First-principles data

titanium orthosilicate (space group #216) by SevenNet-l3i5 (machine-learned potential) => Voigt–Reuss–Hill shear modulus 24.26 GPa, E_VRH 67.59 GPa, highest phonon frequency at q = 0 for the cell used in the calculation 1062 1/cm
CoMn (space group #123), -2% biaxial strain in the (110) plane by LDA (VWN) => magnetic moment 0.26 μB per atom
WNb (space group #221) by DFT-PBEsol => V/N 16.5 Å³/atom
Fe2PtNi (space group Cmmm) by DFT-PBE => average DOS within approximately ±0.2 eV of the Fermi level 0.640 states/eV per atom, ⟨v_F⟩ 4.224 10⁵ m/s, spin polarisation of the electronic states near the Fermi level -47.21 %, maximum site-projected spin moment 2.754 μB